tetragonal CeN$_{2}$PaTe (I4mm) | DFT (r2SCAN) | abs(m$_{spin}$) on Ce (SOC): 0.82 μ_B | total spin magnetic moment with spin-orbit coupling: 0.97 μB per formula unit
FeCo4Pt (P6/mmm) | DFT (r2SCAN) | abs(m$_{spin}$) on Fe (SOC): 3.06 μ_B | abs(m$_{spin}$) on Co (SOC): 2.01 μ_B | abs(m$_{spin}$) on Pt (SOC): 0.33 μ_B | total spin magnetic moment with spin-orbit coupling: 10.77 μB per formula unit
tetragonal CoPd$_{2}$Pt (P4/mmm) | DFT (r2SCAN) | abs(m$_{spin}$) on Co (SOC): 2.26 μ_B | abs(m$_{spin}$) on Pd (SOC): 0.33 μ_B | total spin magnetic moment with spin-orbit coupling: 2.88 μB per formula unit
tetragonal Ni$_{3}$Pt$_{5}$ (P4/mmm) | DFT (r2SCAN) | abs(m$_{spin}$) on Ni (SOC): 1.01 μ_B | abs(m$_{spin}$) on Pt (SOC): 0.34 μ_B | total spin magnetic moment with spin-orbit coupling: 4.51 μB per formula unit
CuPuF6 (P-1) | r2SCAN+U | abs(m$_{spin}$) on Cu (SOC): 0.79 μ_B | abs(m$_{spin}$) on Pu (SOC): 3.32 μ_B
Tl3Sc2VSe6 (C2/m) | r2SCAN+rVV10 | abs(m$_{spin}$) on V (SOC): 1.91 μ_B | total spin magnetic moment with spin-orbit coupling: 2.04 μB per formula unit
BaPuV2O8 (C2/m) | DFT (r2SCAN) | abs(m$_{spin}$) on Pu (SOC): 3.33 μ_B | total spin magnetic moment with spin-orbit coupling: 3.84 μB per formula unit
Ba4MnTa3O12 (Im-3m) | r2SCAN+U | abs(m$_{spin}$) on Mn (SOC): 4.21 μ_B | total spin magnetic moment with spin-orbit coupling: 4.13 μB per formula unit